{"compound": "Ni5B2", "space_group": "Cmmm", "method": "PBEsol", "ΔH_f [eV/atom]": -0.14}
{"compound": "HgNiC₄N₄S₄", "space_group": "I4̄", "method": "MS-B86bl", "remark": "doubtful: it includes the strain energy of another functional's geometry", "ΔH_f [eV/atom]": 0.30}
{"compound": "TiIrCoPt", "space_group": "F-43m", "method": "optPBE-vdW", "ΔH_f [eV/atom]": -0.28}
{"compound": "Cs₂LiCrH₆", "space_group": "P3̄m1", "method": "LDA", "remark": "doubtful: it includes the strain energy of another functional's geometry", "ΔH_f [eV/atom]": -0.41}
{"compound": "MnMoPtNi", "space_group": "Pmmm", "method": "RPA@PBEsol", "remark": "doubtful: it includes the strain energy of another functional's geometry", "ΔH_f [eV/atom]": -0.16}
{"compound": "CrRu2ZnN", "space_group": "P4/mmm", "method": "GAM", "ΔH_f [eV/atom]": 0.14}
{"compound": "SnGe4O5", "space_group": "C2/m", "method": "PBEsol", "ΔH_f [eV/atom]": -1.08}
{"compound": "NbHfSTe₃", "space_group": "P3m1", "method": "optPBE-vdW", "ΔH_f [eV/atom]": -0.75}
{"compound": "Nb₄Ni₃Ir₅", "space_group": "Pm", "method": "r2SCAN", "ΔH_f [eV/atom]": -0.37}
{"compound": "HfMoSn2Se8", "space_group": "C2/m", "method": "rev-vdW-DF2", "ΔH_f [eV/atom]": -0.55}
{"compound": "Hf₅Ag₃", "space_group": "P4/mmm", "method": "PBEsol", "ΔH_f [eV/atom]": -0.09}
{"compound": "Ta8W", "space_group": "I4/mmm", "method": "PET-MAD-S 1.6 (machine-learned potential)", "ΔH_f [eV/atom]": -0.02}